Simulation summary

Calculations on a Cu3Al(001)/ZnGeP2(110) stack with r2SCAN+rVV10 (remark: this method failed a lab check: work of separation) yield an ideal work of separation of 1.58 J/m2.
With r2SCAN with hybrid band edges, we obtain for amorphous Si0.7Mg0.3O1.7 on monolayer MoS2 (remark: a learned potential made the glass; this method failed its lab check) an electron barrier height of 2.945 eV and a hole barrier height of 3.411 eV.
Calculations on Hf2Pd on β-Ga2O3(010) with r2SCAN with HSE06 band edges (remark: this method failed its lab check) yield a barrier height Φ_Bn of -0.03 eV and a barrier height Φ_Bp of 4.22 eV.
With r2SCAN+rVV10, we obtain for a SiO2(101) [P41212]/monolayer ZrS2 stack (remark: this method missed its lab check) a film material's bulk static relative permittivity normal to the interface of 4.01 and a bulk-crystal electronic permittivity of the film material in the film's out-of-plane direction of 2.25.
Calculations on interfacial Br_i in Si0.75Ge0.25/Si(110) (1.19×10¹⁴ cm⁻²) with r²SCAN (remark: another sort of site lies lower; the alloy is an ordered stand-in) yield a relative energy when substituting for Si in the bulk-like region of Si (main interface site = 0) of -0.18 eV, an interstitial site energy in the bulk-like region of Si, referenced to the main interfacial site of 0.09 eV, an impurity energy on the Ge sublattice in the first atomic plane of Si0.75Ge0.25, referenced to the principal interfacial site of -0.32 eV, an energy difference, interfacial interstitial minus principal interface site of 0.00 eV, an E(Ge site, 2nd Si0.75Ge0.25 atomic layer) − E(main interface site) of -0.29 eV and an energy at the Ge site in bulk Si0.75Ge0.25 relative to the main interface site of -0.29 eV.
Calculations on an In(101)/BaNiO3(10-10) stack with r2SCAN+rVV10 yield a closest atomic contact across the interface of 2.12 angstrom and an interface dipole Δ of 1.28 eV.
With HSE06 + spin-orbit coupling, we obtain for AlAs0.0625P0.875Sb0.0625/ZnS0.75Te0.25 on GaAs(110) a hole barrier from the first layer into the second layer of 0.261 eV, a calculated energy gap of the first layer of 1.787 eV and a calculated energy gap of the second layer of 2.095 eV.
Calculations on the SrxPb1−xSnO3 (x = 0.5)–SrZrO3 heterointerface on a (001) SrZrO3 substrate with a dielectric-dependent hybrid + spin-orbit coupling yield a hole barrier from the first layer into the second layer of 0.883 eV, a calculated energy gap of the first layer of 3.164 eV and a calculated energy gap of the second layer of 5.925 eV.
With r2SCAN with HSE06 band edges, we obtain for the Ni3Pt/SiO2 interface (remark: a learned potential made the glass; doubtful) a barrier height Φ_Bp of 4.718 eV.
With r2SCAN with HSE06 band edges, we obtain for the crystalline V3TiN4/ZrO2 interface (remark: a learned potential made the glass; doubtful) a barrier height Φ_Bp of 4.081 eV.
With r2SCAN+rVV10 with HSE06 band edges, we obtain for P21/c Ba2TiO4(10-1) on Fm-3m Cs2ZrCl6(110) a hole barrier from the film into the substrate of 1.33 eV and an electron barrier from the substrate into the film of 2.17 eV.
Calculations on Si0.4375Ge0.5625/Ge on Si0.5Ge0.5(001) with HSE06 + spin-orbit coupling yield an electron barrier from the first layer into the second layer of 0.173 eV, a hole barrier from the first layer into the second layer of -0.458 eV, a calculated energy gap of the first layer of 0.966 eV and a calculated energy gap of the second layer of 0.681 eV.
Calculations on PdGe on GaN(000-1) with r²SCAN yield an interface energy of 1.29 J/m2.
Calculations on ScGa2 on GaN(0001) with r2SCAN with HSE06 band edges (remark: this method failed its lab check) yield a barrier height Φ_Bn of -0.03 eV and a barrier height Φ_Bp of 3.19 eV.
Calculations on P63/mmc Ta2GaC(0001) on F-43m CdS(111)A with r2SCAN+rVV10 yield a closest atomic contact across the interface of 2.47 angstrom and an interface dipole Δ of 0.91 eV.
With r2SCAN+rVV10, we obtain for the Sn-terminated 211 MAX-structured Zr2SnC(0001)/Sc(0001) interface an interfacial distance of 2.49 angstrom.
Calculations on a MoP(0001)/6H SiC(0001)B stack with r2SCAN+rVV10 yield a closest atomic contact across the interface of 2.31 angstrom and an interface dipole Δ of -0.79 eV.
With r2SCAN+rVV10 with HSE06 band edges, we obtain for P63/mmc La(0001) on C2/c GdNbO4(22-1) (remark: this method failed a lab check: a barrier's change between two metals on one substrate; 4f levels left out) a barrier height Φ_Bn of 0.73 eV and a barrier height Φ_Bp of 4.46 eV.
With r2SCAN+rVV10, we obtain for a Fe3Si(110)/AlGaAs2(100) [zincblende (110)] stack a closest atomic contact across the interface of 2.40 angstrom and an interface dipole Δ of 0.63 eV.
With r2SCAN+rVV10 with HSE06 band edges, we obtain for Cu3Al(100) on AgTaF6(102) (remark: this method failed a lab check: a barrier's change between two metals on one substrate) a barrier height Φ_Bn of 2.63 eV and a barrier height Φ_Bp of 2.57 eV.
Calculations on YAlO3(001) on Dy2O3(110) with r2SCAN+rVV10 with HSE06 band edges (remark: 4f levels left out) yield a hole barrier from the film into the substrate of -0.24 eV and an electron barrier from the substrate into the film of 1.62 eV.
With r2SCAN+rVV10, we obtain for a ThN(111)/TiSi(001) stack an ideal work of separation of 3.10 J/m2, a closest atomic contact across the interface of 2.86 angstrom and a Φ(film) − Φ(substrate) of -0.25 eV.
Calculations on a vertical MoxW1−xS2 (x = 0.75)/MoTe2 heterostructure of monolayers with r2SCAN+rVV10 with HSE06 band edges yield an electron barrier from the bottom layer into the top layer of -0.311 eV.
With r2SCAN+rVV10 with HSE06 band edges, we obtain for ErNiSb(100) on BaS(100) (remark: 4f levels left out) a hole barrier from the film into the substrate of 2.91 eV and an electron barrier from the substrate into the film of 0.24 eV.